First-principles data

Calculations on the reaction Ru(cod)(CO)3* → Ru(CO)3* + cod* on Ru(0001) precovered with 1.3 cod per nm² (1.59 nm² cell, cod: 1,5-cyclooctadiene) with harmonic transition-state theory on RPBE//rev-vdW-DF2 (remark: only an estimate, as no saddle converged; may be too fast, as any rise to the separated fragments isn't counted) yield a log10 of the reaction probability per collision from the gas (300 °C, if the layer doesn't block it) of -20.2. Calculations on the reaction MoH2(EtCp)2* → MoH(EtCp)2* + H* on Mo(110) precovered with 9.1 O per nm² (1.75 nm² cell) with harmonic transition-state theory on rev-vdW-DF2 (remark: this method missed its lab check on clean surfaces' barriers; may be too fast, as any rise to the separated fragments isn't counted) yield a log10 of the reaction probability per collision from the gas (300 °C, if the layer doesn't block it) of 0.0.